First-principles data

formula & space group & system & functional & remark & result \\
\hline
migration of the complex of substitutional Cl and a vacancy on Al sites along the Σ3 (111) symmetric tilt grain boundary about [1$\bar{1}$0] in CsCl-structured IrAl & - & - & RPBE & not checked against measurements & migration barrier (along [1-10]) 1.49 eV; migration barrier (along [11-2]) 1.49 eV; migration barrier in the easiest direction minus the bulk's -0.67 eV; migration barrier in the easiest direction minus the bulk's, plus the segregation energy -0.81 eV \\
OH- and H-passivated Si(100)-2×1 (one of each per dimer, OH lining one side of the row and H the other) & - & Si atom (in SiH2; bonded to 2 H, and to O and Si of the surface) of reacted SiH2 (turned into H3OSi (with OH from the slab, on Si)), adsorbate coverage of 0.85 per nm² & HSE06 ΔSCF on r2SCAN+rVV10 geometries & not checked against measurements; the surface is metastable, as it has a lower form; other products may be lower & core-level Si 2p3/2 binding-energy shift (relative to Si bonded to 2 H in gaseous SiH2) -3.23 eV \\
pristine bixbyite-type In$_{2}$O$_{3}$(111) & - & C atom (bonded to 3 H and C) of intact adsorbed EtSH, adsorbate coverage of 0.56 per nm² & r2SCAN on r2SCAN+rVV10 geometries & at best metastable, as a reacted form is lower & Bader charge of C (ground state) 0.00 e; Bader charge of C (with the core hole, counting its charge) -1.10 e; adsorbate's gain of Bader electrons with the core hole (which overstates the charge transfer) 0.14 \\
initially clean Al(110) with 4.4 Cl atoms added per nm² & - & recoil ejection of Al from the surface, surface-normal outward recoil, E$_{r}$ = 10.26 eV, Al with 7 Al-Al / 2 Al-Cl bonds to the surface, 2.12 Å below the topmost atom, lateral cell 0.90 nm², 0 K, one trajectory & r2SCAN molecular dynamics & - & gain in potential energy (at 86.51 fs) 6.02 eV; gain in potential energy (at 106.32 fs) 7.13 eV; gain in potential energy (at 123.97 fs) 7.96 eV; gain in potential energy (at 147.08 fs) 8.30 eV \\
monoclinic As$_{2}$Se$_{3}$ & P2$_{1}$/c & As-site Co (Co$_{As}$), site 4e (3 × Se, mean bond length 2.42 Å) & r2SCAN+rVV10 & this charge state isn't settled & distance from the Co atom to its nearest neighbour, Se (charge +1) 2.23 Å; displacement of the Co atom from the lattice site (charge +1) 0.24 Å; distance from the Co atom to its nearest neighbour, Se (charge 0) 2.30 Å; displacement of the Co atom from the lattice site (charge 0) 0.47 Å \\
an O vacancy near the interface of amorphous ZrO2 on amorphous Al2O3 & - & 3.2 Å into the amorphous ZrO2 from interface 1, at a site bonded to 3 Zr & HISS & one site in one model; a metastable level in HSE06; the glass itself may hold the carrier; a lower structure may be missing; the same calculation in HSE06 missed its lab check & transition level above valence band of amorphous ZrO2 (+2/+1) 5.08 eV \\
beta-Si$_{3}$N$_{4}$ & - & C-vacancy pair (C$_{N}$–V$_{N}$), N sites with 3 Si ligands, mean bond length 1.73 Å, and 3 Si ligands, mean bond length 1.74 Å, net spin moment 1 μB when the charge is -1 and 0 μB when it is -2, metastable geometry at charge -2 & HSE06 & the pair isn't bound at some charges; such barriers missed their lab check, and real ones can be far lower & classical capture barrier from the configuration-coordinate curves (electron capture at charge -1) 0.25 eV; Marcus capture barrier (electron capture at charge -1) 0.16 eV; Marcus capture barrier (hole capture at charge -2) 1.81 eV \\
cyclo[CH(SiI)CHCHCHCH] adsorbate on Si-terminated C49-TiSi$_{2}$(021), Miller indices for a < c < b & - & - & RPBE//rev-vdW-DF2 & the same calculation in rev-vdW-DF2 missed its lab check; some starts fell apart, so it may be short-lived & formation energy (against HI(g), SiH4(g), CH4(g) and H2(g)) 5.78 eV \\
glassy MgAl$_{2}$O$_{4}$ & - & reaction Al-O + HF → Al-F + H-O of one molecule with one Al-O bond, one reaction site chosen for a low transition state: 1.84 Å bond, attacked Al 5-fold coordinated by O, leaving O linked to 2 Al and 1 Mg, making angles of 94° and 141° with the bond & transition-state theory on r2SCAN+rVV10 & not checked against measurements; a learned potential made the glass; may be several orders of magnitude too high; the search is unsure in glasses with a metal; the attacked bond doesn't fully break; no tunnelling or back reaction & log10 of the rate constant in s⁻¹ (once the molecule is beside the bond, 25 °C) 8.8; log10 of the rate per bond in s⁻¹ (in equilibrium with the gas at 1 bar, 25 °C) 8.8 \\
GaN & - & Be-Sc pair (Be$_{Ga}$–Sc$_{Ga}$), total magnetic moment 1 μB for q = 0 and 0 μB for q = -1 & r2SCAN & one charge would lose its carrier to a band & mass-weighted displacement ΔQ between the charge states (0/-1) 2.54 amu^½ Å; largest displacement of an atom between the charge states (0/-1) 0.40 Å \\
alpha-quartz SiO$_{2}$ & - & P-S pair (P$_{Si}$–S$_{O}$), charge 0, spin 1/2, about C1 symmetry, nucleus: P with 3 O at 1.59 to 1.63 Å and 1 S at 2.23 Å, part of the defect and with the most spin & HSE06 & this charge is never the stable one; the isotropic part lacks core polarization & principal ³¹P hyperfine value (smallest in size) 2615 MHz; principal ³¹P hyperfine value (middle in size) 2667 MHz; principal ³¹P hyperfine value (largest in size) 2976 MHz \\
a-InGaZnO (In:Ga:Zn = 2:1:3) & - & metal with a share of the trapped electrons at interstitial H (charge -1; with two electrons trapped on metals) & r2SCAN ΔSCF & not checked against measurements; a learned potential made the glass; some sites may ionize in a larger cell; some sites aren't minima in HSE06; most sites include a lasting rearrangement of the glass; most sites are probably less stable than at charge +1 & scatter (1σ) of the core-level In 3d binding-energy shift (over 29 sites where that is In) 0.32 eV \\
amorphous HfO2 on amorphous SiO2 & - & added O atom (bonded to 2 O at 1.43 to 1.44 Å with an angle of 104°; 5.4 Å into the amorphous HfO2 from the interface) at interstitial O (charge +2; 5.4 Å into the amorphous HfO2 from the interface) in a stack & r2SCAN ΔSCF on HSE06 geometries & atoms' shifts narrowly missed their lab check; one small model of the interface; includes a wider rearrangement of the stack; a final state kept from drawing electrons into an empty level & core-level O 1s binding-energy shift (relative to the mean line inside the amorphous HfO2 without the defect) 4.68 eV \\
aqueous conversion of [In(C6H4O2)3]³⁻ (distorted octahedral, singlet, ligand bound by 6 phenolic O) to [In(C6H4O2)2(C6H5O2)(OH)]³⁻ (octahedral, singlet, ligand bound by 5 phenolic O, protonated at phenolic O) & - & balanced by liquid water; ligand, in any protonation state: catecholate & r2SCAN-D4/SMD//B3LYP-D4 with no outer waters & not checked against measurements & standard Gibbs energy change at 25 °C 27.0 kJ/mol \\
glassy Hf$_{2}$Si$_{2}$O$_{5}$N$_{2}$ & - & reaction Hf-O + HCl → Hf-Cl + H-O of one molecule with one Hf-O bond, one 2.24 Å Hf–O linkage selected for low TS energy, attack at the Hf center bearing 3 O and 2 N, leaving O carrying 1 Si and 2 Hf at 110° and 112° to the linkage & rev-vdW-DF2 on r2SCAN+rVV10 geometries & the same calculation in r2SCAN+rVV10 missed its lab check on reaction energies; a learned potential made the glass; other bonds change too; the search is unsure in glasses with a metal; the molecule falls apart with no barrier; the attacked bond doesn't fully break; includes a lasting rearrangement of the glass & reaction energy (from the free gas and the empty glass, negative if favourable) -0.46 eV \\
amorphous In-Zn oxide (In:Zn = 1:1) & - & O atom (neighbours Zn at 1.87 Å (which has 3 O), Zn at 1.94 Å (4 O), Zn at 2.03 Å (4 O), Zn at 2.14 Å (4 O); 2.28 Å from the defect) at an O vacancy (charge +2; the missing O was bonded to 1 In and 2 Zn; nearest metals Zn at 2.1 Å, Zn at 2.1 Å, In at 2.5 Å, In at 3.4 Å and Zn at 3.5 Å), 1 eV broadening, energy scale calibrated to ZnO's measured peak & r2SCAN with half a core hole & such values missed their lab check; a learned potential made the glass & onset of the O K-edge absorption (where the cross-section reaches 0.25 Mb) 531.45 eV; centroid of the O K-edge absorption (over 528 to 548 eV) 538.79 eV; peak energy of the O K-edge absorption (1st of 3 peaks) 535.1 eV; peak energy of the O K-edge absorption (2nd of 3 peaks) 540.4 eV; peak energy of the O K-edge absorption (3rd of 3 peaks) 545.7 eV \\
Mo & Im$\bar{3}$m & substitutional-interstitial Cu-H pair (Cu on the Mo site), separated by 2.79 Å, 2 host atoms adjacent to both, 4 Mo around H, 108-site supercell & r2SCAN & not checked against measurements & binding energy (positive if they attract) 0.147 eV \\
h-BN & P6$_{3}$/mmc & C-Si pair (C$_{N}$–Si$_{B}$), at the measured lattice, charge +1, spin 1/2, about Cs symmetry, nucleus: N with 3 B at 1.44 to 1.46 Å, 2.57 Å from the atom with the most spin, mean of 2 alike & HSE06 & - & principal ¹⁴N hyperfine value (smallest in size) -0.08 MHz; principal ¹⁴N hyperfine value (middle in size) -0.60 MHz; principal ¹⁴N hyperfine value (largest in size) 3.24 MHz; core-polarization part of the isotropic ¹⁴N hyperfine coupling -1.23 MHz \\
amorphous InGaZnO4 of low density (4.75 g/cm³) & - & Zn atom (bonded to 3 O; to 4 O without the defect; 3.16 Å from the defect) at an O vacancy holding two H (charge 0; as two H on metals; the missing O was bonded to 1 In and 3 Zn; nearest metals Zn at 1.8 Å, In at 1.9 Å, Zn at 2.0 Å, Zn at 3.2 Å and Zn at 3.2 Å) & HSE06 on r2SCAN geometries & such values missed their lab check; a learned potential made the glass; includes a lasting rearrangement of the glass & quadrupole coupling C_Q of ⁶⁷Zn 46.9 MHz \\
Ge(100)-(2×1), with one H on each dimer atom & - & Cl atom (bonded to Ge of the surface) of the adsorbed product of the step Ge-H* + BCl3 → Ge-Cl* + BHCl2, coverage 0.78 per nm² & r2SCAN on r2SCAN+rVV10 geometries & the product may have lower forms & Bader charge of Cl (ground state) -0.57 e; Bader charge of Cl (with the core hole, counting its charge) 0.08 e; adsorbate's gain of Bader electrons with the core hole (which overstates the charge transfer) 0.36 \\
prereaction complex for the ligand exchange InF₃(g) + SiCl₄(g) → InClF₂(g) + SiCl₃F(g) & - & singlet & ωB97X-D3(BJ) & - & In-F distance (bond that the reaction breaks) 1.94 Å; In-F Mayer bond order (bond that the reaction breaks) 0.82; Si-Cl distance (bond that the reaction breaks) 2.09 Å; Si-Cl Mayer bond order (bond that the reaction breaks) 1.02; In-Cl distance (bond that the reaction forms) 2.67 Å; In-Cl Mayer bond order (bond that the reaction forms) 0.29 \\
reactant complex of the gas-phase abstraction Ru(CH2CHCHCH2)(PhEt) + Br → Ru(cyclo[C(CH2CH2)CHCHCHCHCH])(CH2CHCHCH2) + HBr & - & doublet; PhEt: ethylbenzene & ωB97X-D3(BJ) & - & C-H distance (bond that the reaction breaks) 1.10 Å; C-H Mayer bond order (bond that the reaction breaks) 0.97; Br-H distance (bond that the reaction forms) 3.50 Å; Br-H Mayer bond order (bond that the reaction forms) 0.00 \\
amorphous In-Ga oxide (In:Ga = 1:5) & - & O atom (neighbours Ga at 1.85 Å (which has 4 O), Ga at 1.86 Å (4 O), In at 2.18 Å (6 O)), defect-free, quenched sample 6, 1 eV broadening, energy scale calibrated to ZnO's measured peak & r2SCAN with half a core hole & such values missed their lab check; a learned potential made the glass & onset of the O K-edge absorption (where the cross-section reaches 0.25 Mb) 532.55 eV; centroid of the O K-edge absorption (over 528 to 548 eV) 538.91 eV; peak energy of the O K-edge absorption (1st of 2 peaks) 536.5 eV; peak energy of the O K-edge absorption (2nd of 2 peaks) 544.3 eV \\
2D HfOBr$_{2}$ (monolayer, NbOI$_{2}$ prototype) & - & polar input structure, geometry optimized & PBEsol & the same calculation in r2SCAN+rVV10 missed its lab check; it has no polar well & polar displacement of the metals along the metal-oxygen chain axis 0.000 Å \\